Crystal & Space group & Functional & ρ_calc [g/cc] & Energy relative to the most stable decomposition products [meV atom⁻¹] & Cohesive energy per atom [eV per atom] & DOS at E_F [per eV per atom] \\
\hline
Ni3RuGe4 & Pm & r2SCAN meta-GGA & 8.62 & 18 & 4.74 & 0.25 \\